Calculations on Pb5STe4 (space group R3m) with r2SCAN+rVV10 yield a formation enthalpy of -0.29 eV atom⁻¹.
Calculations on Bi1 Mg4 N6 Nb1 (space group Cm, #8) with LAK (remark: doubtful: it includes the strain energy of another functional's geometry) yield a formation enthalpy of -0.67 eV atom⁻¹.
With PET-OMAD-S (machine-learned potential), we obtain for Mo2 Nb1 V1 (space group Imm2, #44) a formation enthalpy of -0.09 eV atom⁻¹.
As measured, TiO2 (phase not stated) has a formation enthalpy of -909 kJ/mol, or -3.14 eV/atom (298 K). With hybrid DFT (HSE06), we obtain for TiO₂ (titania) (space group Pmmn, #59) (remark: doubtful: it includes the strain energy of another functional's geometry) a formation enthalpy of -3.19 eV atom⁻¹.
With DFT-PBEsol, we obtain for ZnAl2ZrN4 (space group Pm) a formation enthalpy of -1.12 eV atom⁻¹.
With SevenNet-0 (machine-learned potential), we obtain for RbAuSe2O8 (space group P-1) a formation enthalpy of -0.73 eV atom⁻¹.
Calculations on Al1 In1 Sr1 Te4 (space group P4/nbm, #125) with DFT (LDA) (remark: doubtful: it includes the strain energy of another functional's geometry) yield a formation enthalpy of -0.75 eV atom⁻¹.
With DFT-PBEsol, we obtain for Ge1 Li2 Te3 (space group Imm2, #44) a formation enthalpy of -0.46 eV atom⁻¹.
Calculations on ordered AlAs₀.₆₂₅Sb₀.₃₇₅ (space group R3m, #160) with PET-OMAD-S (machine-learned potential) yield a formation enthalpy of -0.28 eV atom⁻¹.
Calculations on Hf3ZrS8 (space group P2/m) with DFT-PBEsol yield a formation enthalpy of -1.48 eV atom⁻¹.
With DFT (r2SCAN), we obtain for Ta3OsRu2Fe3Zn3 (space group Imm2) (remark: doubtful: it includes the strain energy of another functional's geometry) a formation enthalpy of -0.09 eV atom⁻¹.
With DFT-PBEsol, we obtain for Bi1 In1 Te2 (space group R3m, #160) a formation enthalpy of -0.19 eV atom⁻¹.
Calculations on Ga3 In1 N3 Sb1 (space group P3m1, #156) with DFT-PBEsol yield a formation enthalpy of -0.10 eV atom⁻¹.
With vdW-DF-C09, we obtain for Pb5SSe2Te2 (space group I4mm) a formation enthalpy of -0.52 eV atom⁻¹.
Calculations on Cd2 Mg1 Se4 Zn1 (space group Pmm2, #25) with DFT-PBEsol yield a formation enthalpy of -0.75 eV atom⁻¹.
With DFT-PBEsol, we obtain for As1 Bi1 Rh2 Ti2 (space group P4̄m2, #115) a formation enthalpy of -0.68 eV atom⁻¹.
With PBEsol+D3(BJ), we obtain for ordered ZnS₀.₂₅Te₀.₇₅ (space group P3m1, #156) a formation enthalpy of -0.40 eV atom⁻¹.
Calculations on Ag1 Pd1 Sc1 (space group I4mm, #107) with BEEF-vdW yield a formation enthalpy of -0.56 eV atom⁻¹.
Calculations on Al3 As2 In1 Sb2 (space group R3m, #160) with DFT (r2SCAN) yield a formation enthalpy of -0.38 eV atom⁻¹.
With r2SCAN-L, we obtain for Au5 Si1 (space group P6̄2m, #189) a formation enthalpy of 0.16 eV atom⁻¹.
Calculations on As1 Cl2 I1 Zn3 (space group Pm, #6) with PBEsol+D3(BJ) (remark: doubtful: it includes the strain energy of another functional's geometry) yield a formation enthalpy of -0.67 eV atom⁻¹.
With PET-OMAD-S (machine-learned potential), we obtain for Cu2 Ga1 Sr1 (space group C2/m, #12) a formation enthalpy of -0.24 eV atom⁻¹.
With hybrid DFT (HSE06), we obtain for Hf1 Mg2 Zn6 (space group P6/mmm, #191) a formation enthalpy of -0.11 eV atom⁻¹.
Calculations on Cd5 Mg2 Te7 (space group Imm2, #44) with DFT-PBEsol yield a formation enthalpy of -0.51 eV atom⁻¹.
Calculations on Ba1 Pd1 Zn2 (space group R3m, #160) with r2SCAN+SOC yield a formation enthalpy of -0.46 eV atom⁻¹.
Calculations on ordered Cd₀.₈Hg₀.₂Se (space group R3m, #160) with DFT-PBEsol yield a formation enthalpy of -0.49 eV atom⁻¹.
Calculations on RuIn2 (space group Fddd) with hybrid DFT (HSE06) (remark: doubtful: it includes the strain energy of another functional's geometry) yield a formation enthalpy of -0.08 eV atom⁻¹.
With MS-B86bl, we obtain for ordered Sn₀.₅Ge₂.₅Pb₂ (space group R3m, #160) (remark: doubtful: it includes the strain energy of another functional's geometry) a formation enthalpy of 0.21 eV atom⁻¹.
Calculations on B₆As (boron subarsenide) (space group R3̄m, #166) with DFT-PBEsol yield a formation enthalpy of -0.17 eV atom⁻¹.
With hybrid DFT (HSE06), we obtain for Ca1 Ge1 O5 Zr1 (space group C2/c, #15) a formation enthalpy of -2.84 eV atom⁻¹.
With optB88-vdW, we obtain for Ge3C5 (space group P1) a formation enthalpy of 0.76 eV atom⁻¹.
With DFT (r2SCAN), we obtain for Bi1 In1 O4 (space group P2/c, #13) a formation enthalpy of -1.30 eV atom⁻¹.